DFT results

GGA-PBEsol predicts that orthorhombic PtLu (#63) (cell parameters taken from YPt) has a density of states within about 0.2 eV of the Fermi level of 0.625 states/eV per atom, a mean Fermi velocity of 5.043 10⁵ m/s, a Drude plasma energy (mean over directions) of 5.001 eV and a resistivity times mean free path, ρλ (mean over directions) of 12.17 10⁻¹⁶ Ω m².

SCAN predicts that cubic Al2Sc6BO (#225) has a density of states within about 0.2 eV of the Fermi level of 0.334 states/eV per atom.

r²SCAN predicts that hexagonal AlPdZr (#194) has a density of states within about 0.2 eV of the Fermi level of 0.445 states/eV per atom, a Drude plasma energy (mean over directions) of 4.569 eV, a Drude plasma energy (in the basal plane) of 3.962 eV, a Drude plasma energy (along c) of 5.587 eV, a resistivity times mean free path, ρλ (mean over directions) of 14.14 10⁻¹⁶ Ω m² and a resistivity times mean free path, ρλ (in the basal plane) of 18.08 10⁻¹⁶ Ω m².

HSE predicts that monoclinic Y4PAsBiSb (#10) has a density of states within about 0.2 eV of the Fermi level of 0.092 states/eV per atom, a shear modulus (Hill average) of 46.25 GPa, a Young's modulus (Hill average) of 114.3 GPa, a Poisson's ratio (Hill average) of 0.235, a longitudinal speed of sound in a polycrystal of 4.669 km/s and a transverse speed of sound in a polycrystal of 2.747 km/s.